DFT results

Task: estimate the r2SCAN meta-GGA result for ordered Mg₀.₈Cd₀.₂S (I4̄m2, no. 119).
Answer: lattice thermal conductivity κ_a at 300 K from r2SCAN BTE calculations 15.07 W/(m K), κ_L along b at 300 K (r2SCAN, phonon BTE) 15.07 W/(m K), c-axis lattice thermal conductivity at 300 K from the Boltzmann transport equation with r2SCAN 5.95 W/(m K), mean free path above which phonons carry half of the heat at 300 K (Boltzmann transport, r²SCAN) 37.2 nm, r2SCAN-BTE orientationally averaged lattice thermal conductivity at 300 K in the isotopically pure limit 12.52 W/(m K) and 4-phonon to total scattering rate ratio for heat-carrying modes (phonon BTE, r2SCAN, 300 K) 12.8 %

Task: estimate the r2SCAN meta-GGA result for Si.
Answer: lattice thermal conductivity κ_a at 300 K from r2SCAN BTE calculations 159.73 W/(m K), κ_L along b at 300 K (r2SCAN, phonon BTE) 159.73 W/(m K), c-axis lattice thermal conductivity at 300 K from the Boltzmann transport equation with r2SCAN 159.73 W/(m K), mean free path above which phonons carry half of the heat at 300 K (Boltzmann transport, r²SCAN) 446.2 nm, r2SCAN-BTE orientationally averaged lattice thermal conductivity at 300 K in the isotopically pure limit 169.50 W/(m K) and 4ph share of heat-carrying phonon scattering at T = 300 K in r2SCAN 7 %
Experiment gives Si (Fd-3m) a thermal conductivity of 150 W/(m K) (diamond cubic, 300 K) and a thermal conductivity of 150 W/(m K) (bulk).

Task: estimate the r2SCAN meta-GGA result for BaCaSn2Te2O12 (P312).
Answer: lattice thermal conductivity κ_a at 300 K from r2SCAN BTE calculations 6.69 W/(m K), κ_L along b at 300 K (r2SCAN, phonon BTE) 6.69 W/(m K), c-axis lattice thermal conductivity at 300 K from the Boltzmann transport equation with r2SCAN 2.13 W/(m K), mean free path above which phonons carry half of the heat at 300 K (Boltzmann transport, r²SCAN) 26.1 nm, r2SCAN-BTE orientationally averaged lattice thermal conductivity at 300 K in the isotopically pure limit 5.28 W/(m K) and 4-phonon to total scattering rate ratio for heat-carrying modes (phonon BTE, r2SCAN, 300 K) 5.4 %

Q: What does r2SCAN meta-GGA give for IrSbTh (P6₃mc, no. 186) (remark: without scattering by electrons; metallic, and in good metals electrons carry most of the heat; the lattice part leaves out scattering by electrons, so may be too high)?
A: The lattice thermal conductivity κ_a at 300 K from r2SCAN BTE calculations is 1.21 W/(m K), the κ_L along b at 300 K (r2SCAN, phonon BTE) is 1.21 W/(m K), the c-axis lattice thermal conductivity at 300 K from the Boltzmann transport equation with r2SCAN is 1.64 W/(m K), the r2SCAN-BTE orientationally averaged lattice thermal conductivity at 300 K in the isotopically pure limit is 1.36 W/(m K) and the lattice thermal conductivity along the most conductive direction at 300 K (BTE, r2SCAN) is 1.64 W/(m K).

Q: What does r²SCAN+rVV10 give for CdSb₂ (P2₁/c, no. 14)?
A: The lattice thermal conductivity κ_a at 300 K from r2SCAN BTE calculations is 2.50 W/(m K), the κ_L along b at 300 K (r2SCAN, phonon BTE) is 2.22 W/(m K), the c-axis lattice thermal conductivity at 300 K from the Boltzmann transport equation with r2SCAN is 3.21 W/(m K), the mean free path above which phonons carry half of the heat at 300 K (Boltzmann transport, r²SCAN) is 126.0 nm, the r2SCAN-BTE orientationally averaged lattice thermal conductivity at 300 K in the isotopically pure limit is 2.64 W/(m K) and the 4-phonon to total scattering rate ratio for heat-carrying modes (phonon BTE, r2SCAN, 300 K) is 17.3 %.

Q: What does r2SCAN meta-GGA give for Sn7GeO16 (Immm)?
A: The lattice thermal conductivity κ_a at 300 K from r2SCAN BTE calculations is 25.29 W/(m K), the κ_L along b at 300 K (r2SCAN, phonon BTE) is 24.39 W/(m K), the c-axis lattice thermal conductivity at 300 K from the Boltzmann transport equation with r2SCAN is 28.99 W/(m K), the mean free path above which phonons carry half of the heat at 300 K (Boltzmann transport, r²SCAN) is 73.3 nm, the r2SCAN-BTE orientationally averaged lattice thermal conductivity at 300 K in the isotopically pure limit is 27.26 W/(m K) and the 4-phonon to total scattering rate ratio for heat-carrying modes (phonon BTE, r2SCAN, 300 K) is 3.8 %.

Task: estimate the r²SCAN+rVV10 result for ordered Sn₀.₂₅Ge₀.₇₅Te (R3m, no. 160).
Answer: lattice thermal conductivity κ_a at 300 K from r2SCAN BTE calculations 2.51 W/(m K), κ_L along b at 300 K (r2SCAN, phonon BTE) 2.51 W/(m K), c-axis lattice thermal conductivity at 300 K from the Boltzmann transport equation with r2SCAN 2.03 W/(m K), mean free path above which phonons carry half of the heat at 300 K (Boltzmann transport, r²SCAN) 10.4 nm, r2SCAN-BTE orientationally averaged lattice thermal conductivity at 300 K in the isotopically pure limit 2.38 W/(m K) and 4-phonon to total scattering rate ratio for heat-carrying modes (phonon BTE, r2SCAN, 300 K) 14.4 %

Task: estimate the r2SCAN meta-GGA result for GaO₃Sc (P6₃cm, no. 185).
Answer: lattice thermal conductivity κ_a at 300 K from r2SCAN BTE calculations 12.78 W/(m K), κ_L along b at 300 K (r2SCAN, phonon BTE) 12.78 W/(m K), c-axis lattice thermal conductivity at 300 K from the Boltzmann transport equation with r2SCAN 13.27 W/(m K), mean free path above which phonons carry half of the heat at 300 K (Boltzmann transport, r²SCAN) 58.1 nm, r2SCAN-BTE orientationally averaged lattice thermal conductivity at 300 K in the isotopically pure limit 13.21 W/(m K) and 4-phonon to total scattering rate ratio for heat-carrying modes (phonon BTE, r2SCAN, 300 K) 3.6 %

Task: estimate the r2SCAN meta-GGA result for pyrite-type GeN₂.
Answer: lattice thermal conductivity κ_a at 300 K from r2SCAN BTE calculations 77.24 W/(m K), κ_L along b at 300 K (r2SCAN, phonon BTE) 77.24 W/(m K), c-axis lattice thermal conductivity at 300 K from the Boltzmann transport equation with r2SCAN 77.24 W/(m K), mean free path above which phonons carry half of the heat at 300 K (Boltzmann transport, r²SCAN) 396.4 nm, r2SCAN-BTE orientationally averaged lattice thermal conductivity at 300 K in the isotopically pure limit 85.59 W/(m K) and 4-phonon to total scattering rate ratio for heat-carrying modes (phonon BTE, r2SCAN, 300 K) 1.7 %

Task: estimate the r²SCAN+rVV10 result for ordered In₀.₂₅Ga₀.₇₅S (P3m1, no. 156).
Answer: lattice thermal conductivity κ_a at 300 K from r2SCAN BTE calculations 26.19 W/(m K), κ_L along b at 300 K (r2SCAN, phonon BTE) 26.19 W/(m K), c-axis lattice thermal conductivity at 300 K from the Boltzmann transport equation with r2SCAN 1.27 W/(m K), mean free path above which phonons carry half of the heat at 300 K (Boltzmann transport, r²SCAN) 96.1 nm, r2SCAN-BTE orientationally averaged lattice thermal conductivity at 300 K in the isotopically pure limit 18.73 W/(m K) and 4-phonon to total scattering rate ratio for heat-carrying modes (phonon BTE, r2SCAN, 300 K) 12.0 %

Q: What does r²SCAN+rVV10 give for AgAl₂CuTe₄ (I4̄, no. 82)?
A: The lattice thermal conductivity κ_a at 300 K from r2SCAN BTE calculations is 4.18 W/(m K), the κ_L along b at 300 K (r2SCAN, phonon BTE) is 4.18 W/(m K), the c-axis lattice thermal conductivity at 300 K from the Boltzmann transport equation with r2SCAN is 3.40 W/(m K), the mean free path above which phonons carry half of the heat at 300 K (Boltzmann transport, r²SCAN) is 132.9 nm, the r2SCAN-BTE orientationally averaged lattice thermal conductivity at 300 K in the isotopically pure limit is 3.96 W/(m K) and the 4-phonon to total scattering rate ratio for heat-carrying modes (phonon BTE, r2SCAN, 300 K) is 20.0 %.

Task: estimate the r2SCAN meta-GGA result for LaO₆SbSi (P6₃22, no. 182).
Answer: lattice thermal conductivity κ_a at 300 K from r2SCAN BTE calculations 11.71 W/(m K), κ_L along b at 300 K (r2SCAN, phonon BTE) 11.71 W/(m K), c-axis lattice thermal conductivity at 300 K from the Boltzmann transport equation with r2SCAN 10.41 W/(m K), mean free path above which phonons carry half of the heat at 300 K (Boltzmann transport, r²SCAN) 51.3 nm, r2SCAN-BTE orientationally averaged lattice thermal conductivity at 300 K in the isotopically pure limit 11.31 W/(m K) and 4-phonon to total scattering rate ratio for heat-carrying modes (phonon BTE, r2SCAN, 300 K) 2.6 %

Q: What does r²SCAN+rVV10 give for AsCdInS (R3m, no. 160)?
A: The lattice thermal conductivity κ_a at 300 K from r2SCAN BTE calculations is 12.54 W/(m K), the κ_L along b at 300 K (r2SCAN, phonon BTE) is 12.54 W/(m K), the c-axis lattice thermal conductivity at 300 K from the Boltzmann transport equation with r2SCAN is 12.20 W/(m K), the mean free path above which phonons carry half of the heat at 300 K (Boltzmann transport, r²SCAN) is 173.7 nm, the r2SCAN-BTE orientationally averaged lattice thermal conductivity at 300 K in the isotopically pure limit is 12.67 W/(m K) and the 4-phonon to total scattering rate ratio for heat-carrying modes (phonon BTE, r2SCAN, 300 K) is 30.2 %.